{"formula": "YCu4Ga", "sg": "Cmmm, no. 65", "case": "substitutional zinc on the gallium site (ZnGa), 1 in 6", "xc": "BLYP", "remark": "doubtful: it includes the strain energy of another functional's geometry", "substitution energy E_sub [eV]": -0.1}